DFT results

HfB2 in #191, potassium impurity atoms dissolved, rich limits set by the pure elements or spontaneous vacancies, ignoring other compounds | DFT (r2SCAN) (remark: this method missed its lab check; may not be converged with the cell's size; this route is in doubt) | equilibrium activation energy for diffusion by the Hf vacancy mechanism, relative to its most stable site (Hf-rich limit) 10.60 eV | equilibrium activation energy Q for diffusion via Hf vacancies in the B-rich limit, measured from its lowest-energy site 7.39 eV
HfC in #225, rhenium impurity atoms dissolved, rich limits set by the pure elements or spontaneous vacancies, ignoring other compounds | DFT (r2SCAN) (remark: this method missed its lab check; this route is in doubt) | equilibrium activation energy for diffusion by the Hf vacancy mechanism, relative to its most stable site (Hf-rich limit) 12.61 eV | equilibrium activation energy Q for diffusion via Hf vacancies in the C-rich limit, measured from its lowest-energy site 11.17 eV